an isolated pair of neutral Ru and Xe atoms (lowest electronic state found, spin-unrestricted) was studied in scalar-relativistic PBE0 (remark: unlike r2SCAN's), where its N↑ − N↓ at 0.5 Å separation equals 2.